First-principles data

1. Ge in P43212, (001) surface, 5.4 Å film, hydrogen-capped: DFT (PBE) calculated minimum direct energy gap 1.937 eV